DFT results

When WNbO4 [Cmmm] (-2.4% uniaxial strain along [100]) is calculated with GGA-PBEsol, the energy difference ΔE with respect to the unstrained lattice is 12.38 meV atom⁻¹ and the longitudinal stress in uniaxial tension (+) or compression (−) is -14.77 GPa.
When L11 CuNi (-1% biaxial strain in the (0001) plane) is calculated with PET-OMat-S (machine-learned potential), the energy difference ΔE with respect to the unstrained lattice is 2.751 meV atom⁻¹ and the mean in-plane stress (negative in compression) is -4.054 GPa.
We ran GGA-PBEsol on low quartz (silica) (+1.5% biaxial strain in the (11-20) plane, other dimensions held) and found that its energy difference ΔE with respect to the unstrained lattice is 1.338 meV atom⁻¹ and its mean in-plane stress (negative in compression) is 1.333 GPa.
When PdAuAg6 [P4/mmm] (-2.4% biaxial strain in the (001) plane) is calculated with EAM (force field), the energy difference ΔE with respect to the unstrained lattice is 6.583 meV atom⁻¹ and the mean in-plane stress (negative in compression) is -2.853 GPa.
We ran SevenNet-l3i5 (machine-learned potential) on ordered Ta0.5Nb0.5C [P4/mmm] (+0.75% biaxial strain in the (110) plane) and found that its energy difference ΔE with respect to the unstrained lattice is 2.833 meV atom⁻¹ and its mean in-plane stress (negative in compression) is 5.266 GPa.
When ScAlO3 [C2/m] (-1.5% biaxial strain in the (001) plane) is calculated with PET-OMat-S (machine-learned potential), the energy difference ΔE with respect to the unstrained lattice is 5.148 meV atom⁻¹ and the mean in-plane stress (negative in compression) is -5.212 GPa.
When aluminum phosphate (AlPO4) [I-4] (-2% biaxial strain in the (001) plane) is calculated with r²SCAN, the energy difference ΔE with respect to the unstrained lattice is 1.305 meV atom⁻¹ and the mean in-plane stress (negative in compression) is -0.685 GPa.
When Cd2HgS2Se [P3m1] (-0.8% biaxial strain in the (0001) plane) is calculated with Stillinger-Weber (force field), the energy difference ΔE with respect to the unstrained lattice is 1.228 meV atom⁻¹ and the mean in-plane stress (negative in compression) is -0.978 GPa.
We ran GGA-PBE on Cd2STe [R3m] (+1% uniaxial strain along [1-100]) and found that its energy difference ΔE with respect to the unstrained lattice is 0.374 meV atom⁻¹ and its longitudinal stress in uniaxial tension (+) or compression (−) is 0.399 GPa.
We ran LDA on Sc2MgC2 [P-6m2] (+1% biaxial strain in the (0001) plane) and found that its energy difference ΔE with respect to the unstrained lattice is 2.395 meV atom⁻¹ and its mean in-plane stress (negative in compression) is 2.527 GPa.
When Cr2Si [P-3m1] (-0.8% biaxial strain in the (11-20) plane) is calculated with PET-OMat-S (machine-learned potential), the energy difference ΔE with respect to the unstrained lattice is 1.345 meV atom⁻¹ and the mean in-plane stress (negative in compression) is -2.313 GPa.
We ran SevenNet-0 (machine-learned potential) on PdNiGeSi [Pm] (+1.5% biaxial strain in the (001) plane) (remark: doubtful: it relaxed to a cell whose proportions differ from the given one's by over 8%) and found that its energy difference ΔE with respect to the unstrained lattice is 2.445 meV atom⁻¹ and its mean in-plane stress (negative in compression) is 1.768 GPa.
When griceite (lithium fluoride) (-0.8% uniaxial strain along [001]) is calculated with PET-OMat-S (machine-learned potential), the energy difference ΔE with respect to the unstrained lattice is 0.143 meV atom⁻¹ and the longitudinal stress in uniaxial tension (+) or compression (−) is -0.690 GPa.
We ran PBE+D3(BJ) on BiAgPCl [Pmn21] (-0.75% uniaxial strain along [100]) and found that its energy difference ΔE with respect to the unstrained lattice is 0.227 meV atom⁻¹ and its longitudinal stress in uniaxial tension (+) or compression (−) is -0.420 GPa.
When Cd5ZnS3Se3 [P3m1] (+0.5% biaxial strain in the (0001) plane) is calculated with r²SCAN, the energy difference ΔE with respect to the unstrained lattice is 0.229 meV atom⁻¹ and the mean in-plane stress (negative in compression) is 0.423 GPa.
We ran GGA-PBE on orthorhombic magnesium silicon nitride [Pna21] (+1% uniaxial strain along [100]) and found that its energy difference ΔE with respect to the unstrained lattice is 0.791 meV atom⁻¹ and its longitudinal stress in uniaxial tension (+) or compression (−) is 2.439 GPa.
When a sheet of HfZrO4 (-1% uniaxial strain in its plane, at right angles to a shortest lattice vector) is calculated with GGA-PBEsol, the energy difference ΔE with respect to the unstrained lattice is 1.668 meV atom⁻¹ and the σ2D (uniaxial, tensile positive) is -1.629 N/m.
We ran MACE-MPA-0+D3(BJ) (machine-learned potential) on VAsO5 [P-1] (+2% biaxial strain in the (001) plane) and found that its energy difference ΔE with respect to the unstrained lattice is 4.449 meV atom⁻¹ and its mean in-plane stress (negative in compression) is 2.242 GPa.
We ran GGA-PBEsol on vacancy-ordered double perovskite cesium hexachlorostannate [Fm-3m] (+2.4% uniaxial strain along [001]) and found that its energy difference ΔE with respect to the unstrained lattice is 0.544 meV atom⁻¹ and its longitudinal stress in uniaxial tension (+) or compression (−) is 0.302 GPa.
When ordered NaCl0.5Br0.5 [R-3m] (+2% biaxial strain in the (10-10) plane) is calculated with PBE+D3(BJ), the energy difference ΔE with respect to the unstrained lattice is 2.563 meV atom⁻¹ and the mean in-plane stress (negative in compression) is 0.832 GPa.
We ran GGA-PBE on InY2AlN4 [P-4m2] (+1% uniaxial strain along [100], other dimensions held) and found that its energy difference ΔE with respect to the unstrained lattice is 0.872 meV atom⁻¹ and its longitudinal stress in uniaxial tension (+) or compression (−) is 1.985 GPa.
When Ga3InSe2S2 [P3m1] (+2% uniaxial strain along [11-20]) is calculated with PET-OMAD-S+D3(BJ) (machine-learned potential), the energy difference ΔE with respect to the unstrained lattice is 2.056 meV atom⁻¹ and the longitudinal stress in uniaxial tension (+) or compression (−) is 1.475 GPa.
We ran r²SCAN on YGaAl2N4 [C2/m] (+0.5% uniaxial strain along [100]) and found that its energy difference ΔE with respect to the unstrained lattice is 0.318 meV atom⁻¹ and its longitudinal stress in uniaxial tension (+) or compression (−) is 2.052 GPa.
When PdPtSe4 [P21/c] (-1% uniaxial strain along [001]) is calculated with rev-vdW-DF2, the energy difference ΔE with respect to the unstrained lattice is 1.176 meV atom⁻¹ and the longitudinal stress in uniaxial tension (+) or compression (−) is -1.675 GPa.